Calculated properties

Crystal  Case  Theory  Remark  Solute–vacancy binding energy for an adjacent Ir vacancy (positive = attraction) [eV]  Activation barrier for a jump into an adjacent vacant Ir site [eV]
Si substituting for Ir in amorphous Ir45Ta55  site average  PBEsol on r²SCAN geometries  not checked against measurements; a learned potential made the glass; only 1 site gave a value; sites were chosen for an easy hop of the host's atom  0.10  1.20